| crystal | space group | method | elastic shear modulus [GPa] | tensile modulus [GPa] |
|---|---|---|---|---|
| Ag2GeRaS4 | I222, no. 23 | r²SCAN | 16 | 43 |
| AsCu3S3 | R3c, no. 161 | r²SCAN+rVV10 | 23 | 59 |
| Al2N4SnZn | I-42m, no. 121 | r²SCAN | 96 | 245 |
| LiCu3Hf2O6 | P63/mcm | r²SCAN+U | 36 | 96 |